r2SCAN on r2SCAN+rVV10 geometries gives a surface W atom (bonded to 10 W, and to Ga of the adsorbate; level with the adsorbate-free surface's top heavy atom; one of 3 alike) beside the adsorbed product of the step GaMe3 → GaMe2* + Me* on bare W(110) (coverage 0.88 per nm²) (remark: the product may have lower forms) a ground-state Bader charge of W of -0.01 e, a Bader charge on core-ionised W, counting the hole's positive charge of -0.61 e and a full span of initial-state W 4f7/2 XPS shifts within the set of like atoms (highest − lowest) of 0.07 eV. r2SCAN predicts that vacancy-assisted W migration in HfB₂ (space group P6/mmm) (occupying the Hf lattice site, associated with a missing Hf atom) has a QTAIM charge of W in the ground-state configuration of 0.99 e, a local magnetic moment on W in the most stable configuration of 0 μB, a defect relaxation volume in the ground state of -8.1 Å^3, a shortest W-B distance in the lowest-energy state of 2.48 Å and a shortest W-Hf distance in the lowest-energy state of 3.12 Å. r2SCAN on r2SCAN+rVV10 geometries gives a W atom (bonded to 6 F) of intact adsorbed WF6 on fluorinated (1̄11) face of monoclinic-phase HfO₂ carrying 18.3 fluorine atoms per square nanometer (adsorbed at an areal density of 0.76/nm²) (remark: the surface is metastable, as it has a lower form; a bond of the surface opens; less sure, as electrons probably drifted into a level that the hole pulls down) a Bader charge on core-ionised W, counting the hole's positive charge of 3.31 e and a number of electrons gained by the adsorbate on core-hole formation from Bader analysis, which overestimates the charge transfer of 0.17.